r²SCAN run on Mn2Fe2PdNi3 (No. 123), (110) facet, 9.3 Å film finished: vacuum work function = 4.48 eV
PBEsol run on Co3Cu (P4/mmm), (110) surface, 7.0 Å film finished: vacuum work function = 4.77 eV
HSE06 run on Sc2ZrPd (No. 123), (110) facet, 4.6 Å film finished: vacuum work function = 3.20 eV
PBEsol run on ordered Ta0.2Nb0.8Mn (No. 123), (101) facet, 8.9 Å film finished: vacuum work function = 3.96 eV